Simulation summary

[DFT (PBEsol)] polar orthorhombic (Pca21) HfO2 with Sc on 6.25% of the cation sites and compensating vacancies on 1.56% of the O sites, stress-free, one quasi-random Hf30Sc2O63 cell, uniform polarization reversal through the tetragonal structure (remark: not checked against measurements): switching barrier Eb = 62.4 meV per formula unit, E_reversed − E_initial (dopants fixed in place) = 5.3 meV per formula unit, Ps along c (ΔP/2) = 50.7 μC/cm2